We ran one-shot HSE06 on r2SCAN+rVV10 orbitals and geometries on a vacuum-separated ZrO₂ (1̄01) slab containing 8 cation layers and constructed from the monoclinic structure (space group P21/c) (35 Å² surface cell with 1 O chemisorbed on each side of the slab in a peroxide configuration) (remark: not checked against measurements) and found that its γ_surf (mean of both faces, relative to the crystal and free O2 at 0 K) is 1.47 J/m², its energy above the monoclinic bulk (space group P21/c), with O₂ referenced to the free molecule at 0 K is 404.3 meV per cation, its chemisorption energy per O from O₂ as a peroxo species on the bare film (negative when favoured) is 0.215 eV and its ionization potential change ΔI compared with the bare slab (bulk valence band top to vacuum level, both faces averaged) is 0.95 eV.
When an antipolar o-Hf₀.₅Zr₀.₅O₂ (201) film (Pbca, freestanding, 5 cation layers thick) (indices defined for lattice constants 10.0, 5.2, 5.1 Å, hafnium and zirconium occupying alternate planes, nothing adsorbed) is calculated with LDA on r2SCAN+rVV10 geometries (remark: not checked against measurements; it may have no barrier to the lower form; only metastable), the γ_surf (mean of both faces) is 1.76 J/m², the energy above the bulk monoclinic (P21/c) polymorph is 847.2 meV per cation and the abs. face-to-face vacuum-level offset is 0.28 eV.
When a vacuum-separated HfO₂ (100) slab containing 6 cation layers and constructed from the monoclinic structure (space group P21/c) (surface substitution 3 O → 2 N, coverage 1 per 27 Å² on each side) is calculated with HSE06 on r2SCAN+rVV10 geometries (remark: not checked against measurements), the γ_surf (mean of both faces, relative to the crystal and free NH3 and H2O at 0 K) is 4.54 J/m², the E − E_ref (ref.: bulk monoclinic P21/c with isolated NH₃ and H₂O at 0 K) is 1283.9 meV per cation, the substitution energy relative to the bare film per 3 O replaced with 2 N, with NH₃ as reactant and H₂O as product (negative if favourable) is 4.610 eV, the abs. face-to-face vacuum-level offset is 0.12 eV and the ionization potential change ΔI compared with the bare slab (bulk valence band top to vacuum level, both faces averaged) is -2.05 eV.